Computed values

Q: What does GGA-PBE give for diamond cubic Si (Fd-3m)?
A: The mean electron mass is 0.27 m_e.
When it is measured, the electron mass is 1.062 m_e (300 K, density-of-states).

Task: estimate the optB88-vdW result for trigonal MgGe2ZrO5 (P3m1, No. 156) (+1.5% biaxial strain in (0001), no Poisson relaxation).
Answer: mean electron mass 0.83 m_e

Task: estimate the r²SCAN result for triclinic TiSi2GeO8 (P-1, No. 2) (under 12 GPa) (remark: doubtful).
Answer: mean electron mass 2.29 m_e

Q: What does GGA-PBEsol give for Y2PF3 (Cmmm)?
A: The mean electron mass is 0.91 m_e.

Q: What does GLLB-SC give for orthorhombic Ta2O5 (Cmmm, No. 65) (-1% (100) biaxial strain) (remark: doubtful)?
A: The mean electron mass is 0.54 m_e.

Task: estimate the GGA-PBEsol result for monoclinic GeSi3O8 (P2/m, No. 10) (-2% (010) biaxial strain).
Answer: mean electron mass 0.48 m_e

Task: estimate the PBE+D3(BJ) result for rhombohedral ZnCdSn2O6 (R3, No. 146).
Answer: mean electron mass 0.16 m_e

Task: estimate the PBE+D3(BJ) result for trigonal Cd2HgZn3Te6 (P3m1, No. 156).
Answer: mean electron mass 0.05 m_e

Q: What does revPBE+D3(BJ) give for trigonal Al3P2As (P3m1, No. 156) (+2.4% (0001) biaxial strain)?
A: The mean electron mass is 0.33 m_e.

Q: What does GGA-PBE give for monoclinic In4TeSe2S (Cm, No. 8)?
A: The mean electron mass is 0.96 m_e.

Q: What does GGA-PBE give for trigonal Al3GaN4 (P3m1, No. 156) (+1.5% shear deformation between [1-100] and [0001])?
A: The mean electron mass is 0.27 m_e.

Q: What does LDA give for rhombohedral CdBe3SSe3 (R3m, No. 160)?
A: The mean electron mass is 0.69 m_e.